ruthenium aluminide (#221), interstitial C paired with Cu substituting for Ru, CsCl-type structure, 108-site supercell by RPBE on rescaled r2SCAN geometries (remark: not checked against measurements) -> binding energy (of the most stable configuration found, positive if they attract) -0.069 eV
single Ga atom on freestanding monolayer 1H-MoSe2 with one Mo and its six coordinating Se atoms removed by HSE06+rVV10 on r2SCAN+rVV10 geometries (remark: the same calculation in r2SCAN+rVV10 missed its lab check; the empty opening is metastable) -> binding energy (at its deepest site, against the free atom, positive if bound) 5.40 eV, energy relative to an adatom on the pristine sheet (at its deepest site) -4.05 eV
one Pd adatom on 4% biaxially tensile-strained free-standing monolayer 1H-MoS2 with two S vacancies, one on each face, as near as they can be by rev-vdW-DF2 on r2SCAN+rVV10 geometries (remark: the same calculation in r2SCAN+rVV10 missed its lab check) -> binding energy (at its deepest site, against the free atom, positive if bound) 4.28 eV, energy relative to the free atom (at the transition state for passing through) -2.95 eV, energy relative to an adatom on the pristine sheet (at its deepest site) -1.70 eV, energy relative to an adatom on the pristine sheet (at the transition state for passing through) -0.37 eV
ruthenium metal (#194), pair of hydrogen and nitrogen interstitials, supercell with 96 lattice sites by r²SCAN (remark: not checked against measurements) -> binding energy (of the most stable configuration found, positive if they attract) 0.009 eV
single Sr atom on Se-deficient freestanding monolayer 1H-MoSe2, one Se atom removed from the top surface by rev-vdW-DF2 on r2SCAN+rVV10 geometries (remark: the same calculation in r2SCAN+rVV10 missed its lab check) -> binding energy (at its deepest site, against the free atom, positive if bound) 3.38 eV, energy relative to the free atom (at the transition state for passing through) 3.12 eV, energy relative to an adatom on the pristine sheet (at its deepest site) -2.38 eV, energy relative to an adatom on the pristine sheet (at the transition state for passing through) 4.12 eV
Mo (Im-3m), Ru-N pair (Ru on Mo's site and interstitial N), 108-site supercell, 3.55 Å apart, sharing 2 host neighbours, N beside 6 Mo by PBEsol on rescaled r2SCAN geometries (remark: not checked against measurements; the interaction reaches far, so further shells and periodic images may matter) -> binding energy (positive if they attract) 0.079 eV
one S atom on free-standing graphene with a single C vacancy whose 3 rim atoms are replaced by N by RPBE-D3(0) on r2SCAN+rVV10 geometries (remark: barely checked against measurements) -> binding energy (at its deepest site, against the free atom, positive if bound) 1.94 eV, energy relative to an adatom on the pristine sheet (at its deepest site) -1.33 eV
isolated Pb atom on free-standing monolayer 1H-MoS2 with one Nb-for-Mo substitution by RPBE on r2SCAN+rVV10 geometries (remark: the same calculation in r2SCAN+rVV10 missed its lab check) -> binding energy (at its deepest site, against the free atom, positive if bound) 1.97 eV, energy relative to the free atom (at the transition state for passing through) 6.40 eV, energy relative to an adatom on the pristine sheet (at its deepest site) -1.37 eV, energy relative to an adatom on the pristine sheet (at the transition state for passing through) 6.99 eV